Computed values

Calculations on CH2CHCCH(ads) on RhAl(110) with Al/Rh termination with optB88-vdW//rev-vdW-DF2 (remark: the same calculation in rev-vdW-DF2 missed its lab check) yield an adsorption energy E_ads (negative = bound) of -2.16 eV and a formation energy relative to CH4(g) and H2(g) of 4.64 eV.
With rev-vdW-DF2, we obtain for the reaction Ta(CO)* → Ta* + CO* on N-terminated ε-TaN(10-11) a TS Ta···C distance (bond cleavage) of 3.25 Å, a TS imaginary mode frequency with a frozen slab (absolute value) of 53 cm^-1, a Bader charge on the adsorbate in the transition state (net) of 0.21 e and a ZPE correction to the forward barrier of -0.02 eV.
With r²SCAN+rVV10, we obtain for the band of the bend of NH bonded to Hf and Si (the higher in wavenumber of 2 such; one mode per cell) at the reacting site after the step N-H* + HfCl4 → N-HfCl3* + HCl on Si(100)-(2×1) with coadsorbed NH2 and H (one pair per dimer, all NH2 along one edge of the dimer row) (simulation cell of 1.2 nm²) (remark: not checked against measurements; this method's intensities are noisy on Si and Ge, and weak ones by twofold or more; the product may have lower forms) an infrared intensity per cell for polarization perpendicular to the surface of 38 km/mol.
With HSE06 on r²SCAN geometries, we obtain for an H atom (neighbours In at 1.98 Å (which has 5 O), In at 2.00 Å (5 O); nearest O at 2.46 and 2.60 Å) at an O vacancy holding one H (charge 0; as H on metal; the missing O was bonded to 1 In and 2 Ga; nearest metals Ga at 1.8 Å, Ga at 1.9 Å, In at 2.2 Å, Ga at 3.5 Å and Ga at 3.8 Å) in amorphous In-Ga-Zn oxide (In:Ga:Zn = 2:3:1) (remark: a learned potential made the glass; this form is never the stable one in HSE06) a spin-up minus spin-down s-electron count in the atomic PAW sphere of 0.017 electrons.
With PBE0-D3(BJ)/SMD//B3LYP-D4, we obtain for the aqueous cleavage of the B-O bond of B(OH)2-OPO(OH)2 (a cluster model of borophosphosilicate glass) by water (associative mechanism, in pure water, 3 extra water molecules treated explicitly) (remark: this method missed its lab check) a Gibbs energy of activation at 25 °C taken as the largest increase from the reactants or any preceding minimum of 30.1 kJ/mol and a base-10 logarithm of the per-bond Eyring rate (s⁻¹) in neat water at 25 °C of 7.5.
Calculations on a C atom (in C7H9O2Si; bonded to H and 2 C; one of 5 alike) of the adsorbed product of the step O-SiPh(OMe)2* + H2O → O-SiPh(OH)(OMe)* + MeOH (earlier: SiPh(OMe)3 binds at O-H and loses OMe as MeOH) on amorphous SiO2 with 4.1 OH groups/nm² (θ = 0.69 nm⁻²) with r²SCAN ΔSCF on r²SCAN+rVV10 geometries (remark: its lab check passed, but had no case like this; one small patch, and a learned potential made the glass; the surface is metastable, as it has a lower form; the product may have lower forms) yield a C 1s binding energy (referenced to the vacuum level of the adsorbate-free surface, calibrated to one measured line) of 289.79 eV.
Calculations on zeta′-Au5Sn (r2SCAN lattice parameters and atomic positions) with PBEsol + Boltzmann transport with a constant mean free path (remark: the same calculation in r2SCAN missed its lab check; the mean Hall coefficient's sign depends on the scattering that is assumed) yield a weak-field ordinary Hall coefficient at 295 K with the magnetic field along the a axis of 1.63 ×10⁻¹⁰ m³/C, a normal Hall coefficient at 295 K in a weak magnetic field parallel to c (negative for n-type conduction) of 0.028 ×10⁻¹⁰ m³/C and a directional mean of the ordinary Hall coefficient for ωcτ ≪ 1 at 295 K (RH < 0 for electrons) of 1.10 ×10⁻¹⁰ m³/C.
Calculations on an isolated pair of neutral S and Sr atoms (lowest electronic state found, relative to the separate atoms) with scalar-relativistic PBE0 (remark: not checked against measurements) yield an interaction energy ΔE_int at 1.1 Å of 81.04 eV, an interaction energy ΔE_int at 1.2 Å of 53.37 eV, an interaction energy ΔE_int at 1.3 Å of 35.29 eV, an interaction energy ΔE_int at 1.4 Å of 23.78 eV, an interaction energy ΔE_int at 1.5 Å of 15.64 eV and an interaction energy ΔE_int at 1.6 Å of 10.04 eV.
Calculations on ScPdSi (Pnma) (after r2SCAN structural relaxation, unit cell with b < a < c) with DFT-PBEsol yield an a-axis ρ₀λ figure of merit in the constant-mean-free-path approximation of 29.8 ×10⁻¹⁶ Ω m², a (ρ₀λ)_b, constant mean free path of 10.1 ×10⁻¹⁶ Ω m², a (ρ₀λ)_c, constant mean free path of 28.2 ×10⁻¹⁶ Ω m² and a ρ×λ figure of merit (constant mean free path, from the isotropic average of the conductivity tensor) of 17.9 ×10⁻¹⁶ Ω m².
With ωB97M-V/SMD//B3LYP-D4, we obtain for the aqueous cleavage of the Si-N bond of Si(OH)3-NH2 (a cluster model of silicon nitride) by HF (3 further explicit waters, etchant at 1 mol/L, associative path) (remark: this method missed its lab check) a relative electronic energy of the pre-reactive complex (separated reactants set to zero) of -64.5 kJ/mol, an electronic energy change from the separated reactants to the first transition state (forming the Si-F bond) of -60.4 kJ/mol, an adduct-intermediate electronic energy measured from the reactants at infinite separation of -118.4 kJ/mol, an electronic energy ΔE of the second TS (rupture of the Si–N bond) measured from the separated reactants of -89.1 kJ/mol and an electronic energy ΔE of the product complex referenced to the free reactants of -111.9 kJ/mol.
Calculations on the gas-phase dissociation SiBr(NMe2) → SiBr + NMe2 with r²SCAN-D4//ωB97X-D3(BJ) (remark: not checked against measurements) yield a bond dissociation energy at 0 K of 3.75 eV.
With DFT-r2SCAN, we obtain for a Ga atom (bonded to 4 O; 2.89 Å from the defect) at an O vacancy holding one H (charge +1; as H on metal; the missing O was bonded to 1 In, 1 Ga and 1 Zn; nearest metals Zn at 1.9 Å, In at 2.2 Å, Zn at 2.7 Å, Ga at 2.9 Å and In at 3.2 Å) in low-density a-InGaZnO4 model with ρ = 5.24 g·cm⁻³ (remark: not checked against measurements; a learned potential made the glass; without the cell's charged background, about 0.2 eV higher per unit of positive charge; with the core hole its sign may differ) an initial-state gallium 1s core-electron binding energy minus its mean value in the film without defects of 0.38 eV and an initial-state Ga 1s core-level binding energy shift relative to the same atom in the defect-free structure of 0.16 eV.
With r²SCAN with HSE06 band edges, we obtain for interstitial Zn in Pb2ZrTiO6 (R3m) (remark: a lower state may be missing; a further charge may be stable) an upper limit of the stable charge-state range of 2 e and a q_min (lowest stable charge state) of 0.00 e.
Calculations on the gas-phase dissociative ionization e⁻ + SnMe3I → SnMe2I + CH3⁺ + 2 e⁻ with ωB97M-V//ωB97X-D3(BJ) (remark: not checked against measurements) yield a thermochemical threshold at 0 K of 12.64 eV.
Calculations on the loss of O⁻ from CoO(OH) on gas-phase electron attachment to leave neutral Co(OH) with CCSD(T)//ωB97X-D3(BJ) (remark: not checked against measurements; some of this molecule's thresholds have a large triples correction) yield a thermochemical threshold at 0 K of 3.30 eV.
With DFT-r2SCAN, we obtain for an extra La atom in amorphous TaN (relaxed from the largest voids, mean over sites) (remark: a learned potential made the glass) a QB(La), relaxed site of 1.54 e, a V_Bader(La) at the energy minimum of 17.8 Å3, a magnetic moment on La at its relaxed site of 0.0 Bohr magnetons and a dNN of La at its relaxed site of 2.39 Å.
With ωB97M(2)//PBE0-D3(BJ), we obtain for the gas-phase reaction MoHBr4 → MoBr3 + HBr (remark: not checked against measurements) a heat of reaction at 298 K (ΔH, negative if exothermic) of 64.7 kJ/mol.
Calculations on a free-standing (110) slab of tetragonal (P42/nmc) HfO2 with 6 cation layers (indexed to lattice parameters 3.6, 3.6 and 5.2 Å, clean slab with relaxed in-plane lattice vectors, no symmetry breaking allowed, areas of the bulk-truncated slab) with r²SCAN+rVV10 (remark: not checked against measurements; keeps its phase only while its symmetry is held) yield an out-of-plane distance between metal-ion layers 1 and 2, numbered from each free surface and averaged over the two of 2.605 Å, an out-of-plane distance between metal-ion layers 2 and 3, numbered from each free surface and averaged over the two of 2.566 Å and an out-of-plane distance between metal-ion layers 3 and 4, numbered from each free surface and averaged over the two of 2.550 Å.
With PBEsol on r²SCAN geometries, we obtain for a recoiling O atom in MgO (Fm-3m) (bonded to 6 Mg, 184-atom cell at 0 K, kicked about 3° off [100], 3° from pointing at a bonded neighbour, on a line that passes 0.1 Å from the Mg atom 2.1 Å ahead, one trajectory after a recoil of 106 eV) (remark: not checked against measurements) a trajectory's peak potential energy above that of the defect-free crystal of 64.70 eV.
Calculations on the prereaction complex for gas-phase formation of Hf(HCOO)F3 and HF from HfF4 and HCOOH by protonolysis (S = 0) with ωB97M-V//ωB97X-D3(BJ) (remark: not checked against measurements) yield an enthalpy relative to the separated reactants at 298 K of -97.9 kJ/mol.
With RPBE, we obtain for interstitial Cl in Al3Ni (Pnma) (remark: not checked against measurements; a host atom left its site as it relaxed) a ΔEf relative to the most stable Cl site (Al-rich limit set by E_f = 0 for a native defect) of 1.41 eV, a ΔEf relative to the most stable Cl site (Ni-rich limit set by E_f = 0 for a native defect) of 1.34 eV and a formation energy above that of the most favorable Cl site, for chemical potentials at the middle of their allowed range of 1.06 eV.
With PBEsol + Boltzmann transport with a constant mean free path, we obtain for LaTiGe3 (P6_3/mmc) (r2SCAN lattice parameters and atomic positions) (remark: the same calculation in r2SCAN missed its lab check) an effective carrier density derived from the magnitude of the averaged Hall coefficient at 295 K of 1.09 ×10²² cm⁻³ and a Hall mobility μH at 295 K per nanometer of mean free path of 1.65 cm2/V·s.
Calculations on Mo on the Hf site (Mo_Hf) in hafnon (HfSiO4) (chemical potentials referenced to the elemental phases) with rev-vdW-DF2 with HSE06 band edges (remark: not checked against measurements) yield an energy of defect formation with the Fermi level at the gap centre of 7.07 eV and a lowest-formation-energy charge state at midgap of 0.00 e.
Calculations on an N atom (bonded to 3 C, and to W of the surface; one of 2 alike) of intact adsorbed 1,3-dimethylimidazol-2-ylidene on clean (110) surface of tungsten (θ = 0.88 nm⁻²) with RPBE ΔSCF on r²SCAN+rVV10 geometries (remark: not checked against measurements) yield a core-level N 1s binding-energy shift (relative to N bonded to 3 C in gaseous IMe, after adding the adsorbate-free surface's work function) of -0.84 eV.